Computed values

With r²SCAN+rVV10, we obtain for AgCuZnGeTe4 (I-4) a density of 6.01 g/cc, a ΔE vs. competing phases of 3 meV atom⁻¹ and an E_coh of 3.08 eV per atom.
Calculations on ErCo₂B₂ (I4/mmm) with r2SCAN yield a density of 8.95 g/cc, a ΔE vs. competing phases of -37 meV atom⁻¹ and an electronic density of states at the Fermi level N(EF) of 0.30 per eV per atom.